Simulation summary

| Formula | Case | Theory | Remark | Result |
|---|---|---|---|---|
| interstitial N at the RhAl(110)/O-terminated α-quartz SiO2(0001) interface | energetically preferred interstitial site, solute coverage of one atom per 1.25 nm², surface unit cells matched 10:6, relative rotation 0°, 0.9% and -1.1% strain on SiO2 | r2SCAN | not checked against measurements; an idealized interface, with no sites tried inside the SiO2; the partner has distorted | segregation energy from the RhAl lattice interior, interstitial reference site (negative = stable segregation) -3.23 eV |
| C_i at the Σ3 (111)[1-10] STGB in CsCl-type RhAl | Γ = 1/0.61 atoms/nm² | r2SCAN | not checked against measurements | ground-state-site segregation energy from an interstitial site in bulk RhAl (negative if energetically favourable) -2.16 eV |